tetragonal Cd$_5$MgTe$_6$ (space group P$\bar{4}$m2, No. 115), neutral vacancy on the cadmium sublattice (site 2 of 3), 24-atom cell, from the pure elements
functional: r²SCAN+D3(BJ)
formation energy E$_f$: 3.04 eV

Cr4AgZnTe2Se6 (space group R3m)
functional: PET-OMat-S (machine-learned potential)
isotropic aggregate V$_S$: 1.954 km/s
elastic Debye temperature θ$_D$: 230.4 K

SrCuS2 (space group Cmcm), (001) surface, 9.0 Å film
functional: PET-OMAD-S (machine-learned potential)
surface energy: 0.60 J m-2

orthorhombic CaO$_3$Sn$_2$ (space group Pnma, No. 62), nanosheet, 1 layer
functional: HISS
E$_{vac}$ − E$_{CBM}$: 2.36 eV

BaSrMn2O5 (space group P4/mmm), neutral Sr interstitial, 36-atom cell
functional: DFT (r2SCAN)
remark: not the ground state
DOS near E$_F$ (about ±0.4 eV): 0.129 states/eV per atom
spin polarization near the Fermi level: 99.64 %
total magnetization of the cell: 34 Bohr magnetons
highest spin magnetic moment among all atomic sites: 3.588 Bohr magnetons

orthorhombic F$_7$KTl$_2$ (space group Cmmm, No. 65)
functional: hybrid DFT (HSE06)
theoretical band-gap energy: 3.91 eV

Nb2W3Mo4 (space group P-3m1), (10-10) surface, 7.7 Å film
functional: hybrid DFT (HSE06)
DOS near E$_F$ (about ±0.2 eV): 0.571 states/eV per atom

monoclinic Fe$_5$Mn$_2$Ni$_5$ (space group C2/m, No. 12)
functional: PET-OMat-S (machine-learned potential)
heat of formation: 0.00 eV/atom

tetragonal BeSe$_4$Zn$_3$ (space group I$\bar{4}$2m, No. 121), (100) surface, 13.8 Å film
functional: hybrid DFT (HSE06)
theoretical band-gap energy: 1.90 eV

wurtzite CdO (space group P63mc), (10-10) surface, 12.6 Å film
functional: DFT (r2SCAN)
VBM depth below vacuum: 5.67 eV

tetragonal Al$_3$Rh (space group P4$_2$/mnm, No. 136), germanium dopant on an aluminum site (2-fold site), 1 in 24
functional: hybrid DFT (HSE06)
DOS near E$_F$ (about ±0.4 eV): 0.172 states/eV per atom

tetragonal MoO$_{10}$V$_2$W (space group P$\bar{4}$, No. 81)
functional: PET-OMat-S (machine-learned potential)
compression modulus: 38 GPa